When the reaction O-H* + Mo(C6H6)2 → O-Mo(C6H6)(C6H6·H)* on methylated amorphous SiO2 (a model of SiOCH), with 2.8 Si-CH3 and 1.4 OH per nm² (1.45 nm² cell, gas at 10 Pa) is calculated with transition-state theory on HSE06-D3(BJ)//r2SCAN+rVV10 (remark: r2SCAN+rVV10 missed its lab check on sticking probabilities; a lower path may exist; one patch of a glass that a learned potential made; the slab may have a lower form), the Arrhenius activation energy at 250 °C, relative to the adsorbed state is 1.50 eV, the log10 of the surface reaction rate constant relative to the adsorbed state, k in s⁻¹, T = 250 °C is -2.3 and the decadic logarithm of the reverse reaction rate constant, k in s⁻¹, at 250 °C is 3.0.